{"compound": "barium palladium germanide (Ba2PdGe)", "space_group": "Amm2", "method": "DFT-r2SCAN", "interband ε2 (3 eV)": 11, "interband ε2 (5 eV)": 4.4}
{"compound": "C16H12Br2F2S2", "space_group": "P-1", "method": "r2SCAN+rVV10", "volume [Å³ per atom]": 11.1}
{"compound": "Ba2Ti6O11N2", "space_group": "Cm", "method": "r2SCAN shifted to the HSE06 gap", "refractive index at long wavelengths": 2.33, "electronic permittivity": 5.43, "refractive index at 589 nm": 2.46, "birefringence at long wavelengths": 0.178, "birefringence at 589 nm": 0.272, "Abbe number": 12}
{"compound": "cesium yttrium zinc bromide (CsYZnBr6)", "space_group": "P312", "method": "r2SCAN+rVV10", "nearest neighbours (Zn–Br) [Å]": 2.63, "nearest neighbours (Y–Br) [Å]": 2.79, "nearest neighbours (Cs–Br) [Å]": 3.56}
{"compound": "rubidium titanium oxide (Rb2Ti6O13)", "space_group": "C2/m", "method": "DFT-r2SCAN", "electron effective mass [electron masses]": 6.00}
{"compound": "Zn2Ga5 intermetallic", "space_group": "R-3m", "method": "DFT-r2SCAN", "interband ε2 (0.5 eV)": 161, "interband ε2 (0.75 eV)": 88, "interband ε2 (1 eV)": 73, "interband ε2 (1.25 eV)": 47, "interband ε2 (1.5 eV)": 34, "interband ε2 (2 eV)": 17}
{"compound": "Sr5Si2N6", "space_group": "C2/c", "method": "DFT-r2SCAN", "distance to the next valence band [eV]": 0.02}
{"compound": "C8H21Cl2NOPdS2", "space_group": "P-1", "method": "r2SCAN+rVV10", "mean Bader charge (Cl) [e]": -0.67}
{"compound": "HoMg2Cu9", "space_group": "P63/mmc", "method": "DFT-r2SCAN", "colour CIELAB (L*)": 86, "colour CIELAB (a*)": 5, "colour CIELAB (b*)": 7, "colour CIELAB (C*)": 8}
{"compound": "Ti2NiRuSb2", "space_group": "I-42d", "method": "GW (G0W0 from r2SCAN)", "quasiparticle weight at valence top": 0.72, "quasiparticle weight at conduction bottom": 0.70}
{"compound": "ordered BeTe0.6Se0.4", "space_group": "I-4m2", "method": "DFT-r2SCAN", "shear modulus [GPa]": 47.1, "Young's modulus [GPa]": 114, "Poisson ratio": 0.21, "density [g/cm³]": 4.77, "hydrostatic bulk modulus [GPa]": 66.3, "universal anisotropy index": 0.31}
{"compound": "calcium holmium copper sulfide (CaHoCuS3)", "space_group": "Cmcm", "method": "DFT-r2SCAN", "electrons per atom (filled shells, Ho 5d)": 2.0, "electrons per atom (filled shells, Cu 3d)": 9.7, "band centre from the valence band top (filled shells, Cu 3d) [eV]": -2.01, "electrons per atom (filled shells, S 3p)": 5.0, "band centre from the valence band top (filled shells, S 3p) [eV]": -3.03}
{"compound": "Bi5O7F", "space_group": "C2/m", "method": "r2SCAN+rVV10", "electron effective mass [electron masses]": 1.10}
{"compound": "U2O(PO4)2", "space_group": "Cmce", "method": "r2SCAN+U", "electron density of states mass [m_e]": 14, "effective density of conduction states at 300 K [per cm³]": 1.2e+21, "distance to the next conduction band of its spin [eV]": 0.00, "hole mass [m_e]": 25, "hole density of states mass [m_e]": 28, "effective density of valence states at 300 K [per cm³]": 3.7e+21}
{"compound": "AgSnSbTe3", "space_group": "P21/m", "method": "r2SCAN+rVV10", "formation energy [eV per atom]": -0.12}
{"compound": "copper cobalt oxide (Cu3Co9O16)", "space_group": "C222", "method": "r2SCAN+U", "electrons per atom (filled shells, Cu 3d)": 9.2, "band centre from the valence band top (filled shells, Cu 3d) [eV]": -3.54, "electrons per atom (filled shells, Co 3d)": 7.2, "band centre from the valence band top (filled shells, Co 3d) [eV]": -2.14, "electrons per atom (filled shells, O 2p)": 5.0, "band centre from the valence band top (filled shells, O 2p) [eV]": -3.72}